## a-GaZnO (Ga:Zn = 1:2), H atom (neighbours Ga at 1.62 Å (which has 3 O), Zn at 1.73 Å (3 O); nearest O at 2.72 and 2.72 Å) at an O vacancy with one H 2.1 Å away (charge +1; as H on metal; the missing O was bonded to 3 Ga; the metals nearest to the vacant site are Ga at 1.9 Å, Ga at 2.2 Å, Ga at 2.4 Å, Zn at 2.6 Å and Zn at 2.7 Å)
r2SCAN results
remark: such values missed their lab check, which had only other elements; a learned potential made the glass
²H NMR quadrupolar coupling parameter C_Q: 0.066 MHz
quadrupolar asymmetry parameter ηQ: 0.48

## amorphous phase of In-Ga-Zn-O with 5:1:3 cation stoichiometry, H atom (of a hydroxyl; nearest O at 0.965 and 2.15 Å; its O has In at 2.20 Å (which has 5 O), In at 2.21 Å (6 O), Zn at 2.38 Å (5 O)) at interstitial H (charge -1; as a hydroxyl; nearest metals Zn at 2.6 Å, Zn at 2.6 Å, In at 2.6 Å, In at 2.6 Å and Ga at 2.7 Å)
LAK on r2SCAN geometries results
remark: such values missed their lab check, which had only other elements; a learned potential made the glass; metals trap two of the electrons, and in HSE06 such forms are almost never as stable as charge +1; includes a lasting rearrangement of the glass
²H NMR quadrupolar coupling parameter C_Q: 0.300 MHz
quadrupolar asymmetry parameter ηQ: 0.03

## amorphous In-Ga-Zn oxide (In:Ga:Zn = 2:1:2), H atom (neighbours In at 1.75 Å (which has 5 O); nearest O at 2.57 and 2.79 Å) at an O vacancy holding two H (charge +2; as one H on metal and a hydroxyl; the missing O was bonded to 2 In and 1 Zn; nearest metals In at 1.8 Å, Zn at 2.5 Å, Zn at 2.7 Å, In at 2.8 Å and Zn at 3.2 Å)
LAK on r2SCAN geometries results
remark: such values missed their lab check, which had only other elements; a learned potential made the glass; the structure isn't a minimum in HSE06; includes a lasting rearrangement of the glass
²H NMR quadrupolar coupling parameter C_Q: 0.057 MHz
quadrupolar asymmetry parameter ηQ: 0.15

## amorphous In-Zn oxide (In:Zn = 5:1), H atom (of a hydroxyl; nearest O at 0.971 and 2.45 Å; its O has In at 2.24 Å (which has 6 O), In at 2.37 Å (6 O), In at 2.46 Å (6 O)) at interstitial H (charge +1; as a hydroxyl; nearest metals In at 2.7 Å, Zn at 2.7 Å, In at 2.8 Å, In at 2.9 Å and In at 3.2 Å)
r2SCAN results
remark: such values missed their lab check, which had only other elements; a learned potential made the glass; includes a lasting rearrangement of the glass
²H NMR quadrupolar coupling parameter C_Q: 0.291 MHz
quadrupolar asymmetry parameter ηQ: 0.02

## amorphous Ga-Zn oxide (Ga:Zn = 2:1), H atom (of a hydroxyl; nearest O at 0.966 and 2.19 Å; its O has Ga at 1.99 Å (which has 5 O), Ga at 2.01 Å (5 O)) at interstitial H (charge -1; as a hydroxyl; nearest metals Ga at 2.5 Å, Ga at 2.5 Å, Ga at 2.6 Å, Ga at 3.0 Å and Ga at 3.1 Å)
LAK on r2SCAN geometries results
remark: such values missed their lab check, which had only other elements; a learned potential made the glass; metals trap two of the electrons; includes a lasting rearrangement of the glass
²H NMR quadrupolar coupling parameter C_Q: 0.295 MHz
quadrupolar asymmetry parameter ηQ: 0.01

## amorphous In-Ga-Zn oxide (In:Ga:Zn = 2:3:1), H atom (neighbours Zn at 1.67 Å (which has 4 O), Ga at 2.04 Å (4 O), In at 2.17 Å (5 O), In at 2.32 Å (6 O); nearest O at 2.40 and 2.42 Å) at interstitial H (charge -1; as H on metal; nearest metals Zn at 1.7 Å, Ga at 2.0 Å, In at 2.2 Å, In at 2.3 Å and Zn at 2.9 Å)
HSE06 on r2SCAN geometries results
remark: such values missed their lab check, which had only other elements; a learned potential made the glass; usually not the lowest form at this charge
²H NMR quadrupolar coupling parameter C_Q: 0.040 MHz
quadrupolar asymmetry parameter ηQ: 0.18

## amorphous phase of In-Ga-Zn-O with 5:1:6 cation stoichiometry, H atom (of a hydroxyl; nearest O at 0.979 and 1.81 Å; its O has Zn at 1.94 Å (which has 4 O), In at 2.13 Å (3 O)) at interstitial H (charge -1; as a hydroxyl; nearest metals Zn at 2.6 Å, In at 2.7 Å, Ga at 2.8 Å, Zn at 2.8 Å and In at 2.8 Å)
HSE06 on r2SCAN geometries results
remark: such values missed their lab check, which had only other elements; a learned potential made the glass; it may ionize in a larger cell; metals trap two of the electrons, and in HSE06 such forms are almost never as stable as charge +1
²H NMR quadrupolar coupling parameter C_Q: 0.249 MHz
quadrupolar asymmetry parameter ηQ: 0.09

## a-GaZnO (Ga:Zn = 1:1), H atom (neighbours Zn at 1.58 Å (which has 3 O), Zn at 1.80 Å (5 O); nearest O at 2.59 and 2.81 Å) at interstitial H (charge -1; as H on metal; nearest metals Zn at 1.6 Å, Zn at 1.8 Å, Ga at 3.1 Å, Ga at 3.2 Å and Zn at 3.3 Å)
LAK on r2SCAN geometries results
remark: such values missed their lab check, which had only other elements; a learned potential made the glass; usually not the lowest form at this charge
²H NMR quadrupolar coupling parameter C_Q: 0.075 MHz
quadrupolar asymmetry parameter ηQ: 0.25

## amorphous phase of In-Ga-Zn-O with 4:1:1 cation stoichiometry, H atom (neighbours In at 1.80 Å (which has 5 O), In at 2.22 Å (4 O); nearest O at 2.48 and 2.70 Å; H at 2.28 Å) at an O vacancy holding two H (charge 0; as two H on metals; the missing O was bonded to 4 In; nearest metals In at 2.1 Å, In at 2.2 Å, In at 2.3 Å, In at 2.4 Å and Ga at 3.2 Å)
LAK on r2SCAN geometries results
remark: such values missed their lab check, which had only other elements; a learned potential made the glass
²H NMR quadrupolar coupling parameter C_Q: 0.056 MHz
quadrupolar asymmetry parameter ηQ: 0.24

## amorphous In-Ga-Zn oxide (In:Ga:Zn = 3:1:1), H atom (neighbours In at 1.81 Å (which has 5 O), Zn at 1.82 Å (3 O); nearest O at 2.45 and 2.52 Å) at an O vacancy with one H 2.2 Å away (charge -1; as H on metal; the missing O was bonded to 2 In and 1 Zn; the metals nearest to the vacant site are In at 1.6 Å, Zn at 1.7 Å, In at 2.4 Å, Ga at 3.3 Å and In at 3.5 Å)
LAK on r2SCAN geometries results
remark: such values missed their lab check, which had only other elements; a learned potential made the glass; it may ionize in a larger cell; metals trap two of the electrons, and in HSE06 such forms are almost never as stable as charge +1
²H NMR quadrupolar coupling parameter C_Q: 0.043 MHz
quadrupolar asymmetry parameter ηQ: 0.64

## a-InGaO (In:Ga = 2:1), H atom (neighbours In at 1.91 Å (which has 5 O), In at 1.95 Å (5 O); nearest O at 2.56 and 2.57 Å) at an O vacancy holding two H (charge 0; as two H on metals; the missing O was bonded to 4 In; nearest metals In at 2.2 Å, In at 2.2 Å, In at 2.3 Å, In at 2.4 Å and Ga at 3.7 Å)
r2SCAN results
remark: such values missed their lab check, which had only other elements; a learned potential made the glass
²H NMR quadrupolar coupling parameter C_Q: 0.037 MHz
quadrupolar asymmetry parameter ηQ: 0.85

## a-InZnO (In:Zn = 1:2), H atom (of a hydroxyl; nearest O at 0.974 and 2.08 Å; its O has Zn at 2.07 Å (which has 4 O), In at 2.17 Å (5 O), Zn at 2.21 Å (4 O)) at an O vacancy holding two H (charge +2; as one H on metal and a hydroxyl; the missing O was bonded to 2 In and 2 Zn; nearest metals In at 2.1 Å, Zn at 2.1 Å, Zn at 2.4 Å, In at 2.8 Å and Zn at 3.0 Å)
HSE06 on r2SCAN geometries results
remark: such values missed their lab check, which had only other elements; a learned potential made the glass
²H NMR quadrupolar coupling parameter C_Q: 0.271 MHz
quadrupolar asymmetry parameter ηQ: 0.03

## a-InGaO (In:Ga = 1:2), H atom (of a hydroxyl; nearest O at 0.994 and 1.68 Å; its O has Ga at 1.86 Å (which has 4 O), Ga at 1.88 Å (5 O)) at interstitial H (charge +1; as a hydroxyl; nearest metals Ga at 2.5 Å, Ga at 2.6 Å, Ga at 2.8 Å, Ga at 2.9 Å and In at 3.1 Å)
r2SCAN results
remark: such values missed their lab check, which had only other elements; a learned potential made the glass; includes a lasting rearrangement of the glass
²H NMR quadrupolar coupling parameter C_Q: 0.205 MHz
quadrupolar asymmetry parameter ηQ: 0.08

## a-InGaO (In:Ga = 3:1), H atom (neighbours In at 1.82 Å (which has 5 O), In at 1.94 Å (5 O); nearest O at 2.36 and 2.54 Å) at interstitial H (charge -1; as H on metal; nearest metals In at 1.8 Å, In at 1.9 Å, Ga at 2.8 Å, In at 3.1 Å and In at 3.4 Å)
HSE06 on r2SCAN geometries results
remark: such values missed their lab check, which had only other elements; a learned potential made the glass; usually not the lowest form at this charge
²H NMR quadrupolar coupling parameter C_Q: 0.078 MHz
quadrupolar asymmetry parameter ηQ: 0.05

## amorphous phase of In-Ga-Zn-O with 1:2:1 cation stoichiometry, H atom (neighbours Ga at 1.58 Å (which has 3 O), Ga at 1.98 Å (4 O); nearest O at 2.35 and 2.54 Å) at an O vacancy with one H 2.4 Å away (charge -1; as H on metal; the missing O was bonded to 3 Ga; the metals nearest to the vacant site are Ga at 1.4 Å, Zn at 2.0 Å, Ga at 2.3 Å, Zn at 3.0 Å and Ga at 3.2 Å)
LAK on r2SCAN geometries results
remark: such values missed their lab check, which had only other elements; a learned potential made the glass; metals trap two of the electrons, and in HSE06 such forms are almost never as stable as charge +1
²H NMR quadrupolar coupling parameter C_Q: 0.074 MHz
quadrupolar asymmetry parameter ηQ: 0.31

## amorphous In-Ga-Zn oxide (In:Ga:Zn = 1:4:1), H atom (of a hydroxyl; nearest O at 0.969 and 2.36 Å; its O has Ga at 2.02 Å (which has 5 O), In at 2.17 Å (6 O), Zn at 2.23 Å (4 O)) at interstitial H (charge -1; as a hydroxyl; nearest metals Ga at 2.5 Å, Zn at 2.7 Å, In at 2.7 Å, Ga at 3.0 Å and In at 3.0 Å)
HSE06 on r2SCAN geometries results
remark: such values missed their lab check, which had only other elements; a learned potential made the glass; it may ionize in a larger cell; metals trap two of the electrons, and in HSE06 such forms are almost never as stable as charge +1; includes a lasting rearrangement of the glass
²H NMR quadrupolar coupling parameter C_Q: 0.290 MHz
quadrupolar asymmetry parameter ηQ: 0.01

## a-InZnO (In:Zn = 2:1), H atom (neighbours In at 1.81 Å (which has 5 O), Zn at 2.19 Å (4 O); nearest O at 2.47 and 2.59 Å) at interstitial H (charge -1; as H on metal; nearest metals In at 1.8 Å, Zn at 2.2 Å, Zn at 2.5 Å, In at 2.7 Å and In at 3.0 Å)
r2SCAN results
remark: such values missed their lab check, which had only other elements; a learned potential made the glass; usually not the lowest form at this charge; includes a lasting rearrangement of the glass
²H NMR quadrupolar coupling parameter C_Q: 0.048 MHz
quadrupolar asymmetry parameter ηQ: 0.03

## a-GaZnO (Ga:Zn = 5:1), H atom (neighbours Ga at 1.55 Å (which has 3 O), Zn at 2.06 Å (4 O); nearest O at 2.30 and 2.46 Å) at interstitial H (charge -1; as H on metal; nearest metals Ga at 1.5 Å, Zn at 2.1 Å, Ga at 2.5 Å, Ga at 2.8 Å and Ga at 2.9 Å)
r2SCAN results
remark: such values missed their lab check, which had only other elements; a learned potential made the glass; usually not the lowest form at this charge
²H NMR quadrupolar coupling parameter C_Q: 0.087 MHz
quadrupolar asymmetry parameter ηQ: 0.07

## amorphous phase of In-Ga-Zn-O with 3:2:1 cation stoichiometry, H atom (neighbours In at 1.88 Å (which has 5 O), In at 1.94 Å (4 O); nearest O at 2.53 and 2.71 Å) at an O vacancy holding two H (charge +2; as one H on metal and a hydroxyl; the missing O was bonded to 2 In and 1 Ga; nearest metals In at 2.0 Å, In at 2.1 Å, Ga at 2.8 Å, Ga at 3.0 Å and Ga at 3.4 Å)
HSE06 on r2SCAN geometries results
remark: such values missed their lab check, which had only other elements; a learned potential made the glass
²H NMR quadrupolar coupling parameter C_Q: 0.061 MHz
quadrupolar asymmetry parameter ηQ: 0.25

## amorphous In-Ga-Zn oxide (In:Ga:Zn = 1:1:4), H atom (neighbours Zn at 1.59 Å (which has 3 O); nearest O at 2.59 and 2.66 Å) at interstitial H (charge -1; as H on metal; nearest metals Zn at 1.6 Å, Ga at 2.2 Å, Ga at 2.6 Å, Ga at 3.0 Å and Zn at 3.1 Å)
r2SCAN results
remark: such values missed their lab check, which had only other elements; a learned potential made the glass; usually not the lowest form at this charge; includes a lasting rearrangement of the glass
²H NMR quadrupolar coupling parameter C_Q: 0.068 MHz
quadrupolar asymmetry parameter ηQ: 0.08

## amorphous InGaZnO4 (cooled at 3 K/ps), H atom (neighbours Zn at 1.56 Å (which has 3 O), Zn at 1.65 Å (3 O); nearest O at 2.25 and 2.71 Å) at an O vacancy holding one H (charge -1; as H on metal; the missing O was bonded to 2 In and 1 Zn; nearest metals In at 1.8 Å, In at 1.9 Å, Zn at 2.2 Å, Ga at 3.3 Å and Zn at 3.5 Å)
HSE06 on r2SCAN geometries results
remark: such values missed their lab check, which had only other elements; a learned potential made the glass; it may ionize in a larger cell; metals trap two of the electrons, and in HSE06 such forms are almost never as stable as charge +1
²H NMR quadrupolar coupling parameter C_Q: 0.073 MHz
quadrupolar asymmetry parameter ηQ: 0.61

## amorphous phase of In-Ga-Zn-O with 3:1:2 cation stoichiometry, H atom (of a hydroxyl; nearest O at 1.005 and 1.62 Å; its O has In at 2.08 Å (which has 6 O), In at 2.13 Å (6 O), Zn at 2.15 Å (5 O)) at interstitial H (charge +1; as a hydroxyl; nearest metals In at 2.5 Å, Ga at 2.5 Å, In at 2.6 Å, In at 2.7 Å and Zn at 2.8 Å)
r2SCAN results
remark: such values missed their lab check, which had only other elements; a learned potential made the glass
²H NMR quadrupolar coupling parameter C_Q: 0.180 MHz
quadrupolar asymmetry parameter ηQ: 0.03

## amorphous phase of In-Ga-Zn-O with 1:3:2 cation stoichiometry, H atom (of a hydroxyl; nearest O at 1.000 and 1.68 Å; its O has Ga at 1.96 Å (which has 3 O), Zn at 2.01 Å (5 O), Zn at 2.20 Å (4 O)) at an O vacancy holding two H (charge +2; as one H on metal and a hydroxyl; the missing O was bonded to 2 Ga and 2 Zn; nearest metals Zn at 1.5 Å, Ga at 1.9 Å, Zn at 2.2 Å, Ga at 2.3 Å and Ga at 3.3 Å)
LAK on r2SCAN geometries results
remark: such values missed their lab check, which had only other elements; a learned potential made the glass
²H NMR quadrupolar coupling parameter C_Q: 0.194 MHz
quadrupolar asymmetry parameter ηQ: 0.07

## amorphous Ga-Zn oxide (Ga:Zn = 1:5), H atom (neighbours Zn at 1.69 Å (which has 3 O), Ga at 1.78 Å (4 O), Zn at 2.24 Å (4 O); nearest O at 2.51 and 2.60 Å) at interstitial H (charge -1; as H on metal; nearest metals Zn at 1.7 Å, Ga at 1.8 Å, Zn at 2.2 Å, Zn at 3.0 Å and Zn at 3.1 Å)
r2SCAN results
remark: such values missed their lab check, which had only other elements; a learned potential made the glass; usually not the lowest form at this charge
²H NMR quadrupolar coupling parameter C_Q: 0.058 MHz
quadrupolar asymmetry parameter ηQ: 0.39

## a-InZnO (In:Zn = 1:1), H atom (of a hydroxyl; nearest O at 1.009 and 1.62 Å; its O has Zn at 2.00 Å (which has 4 O), In at 2.20 Å (5 O), In at 2.22 Å (5 O)) at an O vacancy holding two H (charge +2; as one H on metal and a hydroxyl; the missing O was bonded to 2 In and 2 Zn; nearest metals Zn at 1.9 Å, In at 2.1 Å, Zn at 2.6 Å, In at 3.0 Å and In at 3.6 Å)
HSE06 on r2SCAN geometries results
remark: such values missed their lab check, which had only other elements; a learned potential made the glass
²H NMR quadrupolar coupling parameter C_Q: 0.170 MHz
quadrupolar asymmetry parameter ηQ: 0.02

## amorphous In-Ga oxide (In:Ga = 1:1), H atom (neighbours Ga at 1.55 Å (which has 4 O), Ga at 1.73 Å (5 O); nearest O at 2.28 and 2.33 Å) at interstitial H (charge -1; as H on metal; nearest metals Ga at 1.5 Å, Ga at 1.7 Å, Ga at 2.9 Å, In at 3.0 Å and In at 3.3 Å)
r2SCAN results
remark: such values missed their lab check, which had only other elements; a learned potential made the glass; usually not the lowest form at this charge
²H NMR quadrupolar coupling parameter C_Q: 0.106 MHz
quadrupolar asymmetry parameter ηQ: 0.17